r²SCAN run on GaHfV (P4/nmm) finished: ΔE_f = -0.41 eV/atom
r2SCAN+SOC run on CuO8PtRu2 (Immm) finished: average volume per atom = 10.4 A^3/atom
LC-ωPBE run on BaCaOTe (P63mc) finished: bulk modulus K = 40 GPa
r²SCAN run on BK2O4Sc (I-4) finished: mass density = 2.933 g cm⁻³, nearest-neighbor distance averaged over all atoms = 1.877 Å, a = 5.430 Å, cell length c = 7.602 Å, average nearest-neighbor distance at the 4-coordinate K site = 2.802 Å